At the one-shot HSE06 on r2SCAN+rVV10 orbitals and geometries level, a free-standing rutile (P42/mnm) TiO2(110) slab with 4 cation layers ((2×1) surface cell, 2 extra O in peroxide form per face per 38 Å²) (remark: this method missed its lab check; the k-mesh can miss a band edge) shows an IP (bulk VBM, average of both sides) of 8.41 eV.

According to one-shot HSE06 on r2SCAN+rVV10 orbitals and geometries, a free-standing (001) slab of monoclinic (P21/c) Hf0.5Zr0.5O2 with 6 cation layers (Hf/Zr/Hf/Zr plane sequence, 1 substitutional NH on O sites per side per 27 Å² cell) (remark: this method missed its lab check; sensitive to the arrangement of H; the k-mesh can miss a band edge) has an IE from the bulk valence band edge (higher-E_vac face) of 7.48 eV and an ionization energy (IE) from the bulk VBM to the lower of the two faces' vacuum levels of 7.35 eV.

According to HSE06 on r2SCAN+rVV10 geometries, a free-standing (001) slab of monoclinic (P21/c) ZrO2 with 6 cation layers (each surface carrying 2 added NH3 per 27 Å²) (remark: this method missed its lab check; sensitive to the arrangement of H; the k-mesh can miss a band edge) has an IP (bulk VBM, average of both sides) of 5.33 eV.

At the r2SCAN+rVV10 level, a T-phase (P42/nmc) HfO2 (001) film with 3 layers of metal ions and vacuum on both sides (pristine surface, fixed symmetry, indexed using lattice parameters 3.6, 3.6 and 5.2 Å) (remark: not checked against measurements; keeps its phase only while its symmetry is held; the k-mesh can miss a band edge) shows an IP (average of both sides) of 7.69 eV, an E_vac − E_CBM averaged over both faces of 3.38 eV and a calculated band gap (counting any surface states) of 4.3 eV.

At the HSE06 on r2SCAN+rVV10 geometries level, a free-standing (01-11) film of 6 cation layers cut from hexagonal (P-3m1) La2O3 (indexed on a 3.9 × 3.9 × 6.1 Å cell, in-plane lattice relaxed, with areas as cut, bare) (remark: this method missed its lab check; the k-mesh can miss a band edge) shows an IP (bulk VBM, average of both sides) of 5.95 eV.

According to HSE06 on r2SCAN+rVV10 geometries, a free-standing (110) film of 5 cation layers cut from zinc blende (F-43m) AlN (pristine surface, indexed using lattice parameters 4.4, 4.4 and 4.4 Å) (remark: not checked against measurements; the k-mesh can miss a band edge) has an IP (average of both sides) of 6.16 eV, an E_vac − E_CBM averaged over both faces of 2.60 eV and a calculated band gap (counting any surface states) of 3.6 eV.